Calculations on the (010) surface of FeSb2 in Pnnm (6.4 Å film) with DFT (PBEsol) yield a DOS within ~0.2 eV of E_F of 0.846 states/eV per atom, a spin polarization near the Fermi level of -37.23 % and a maximum local spin moment of 1.621 μB.